{"compound": "Zn8Mg", "space_group": "I4/mmm", "method": "HSE12s", "average DOS within approximately ±0.2 eV of the Fermi level [states/eV per atom]": 0.266}
{"compound": "Ni2CuAl", "space_group": "I4/mmm", "method": "PBEsol", "atomic volume [A^3/atom]": 11.2}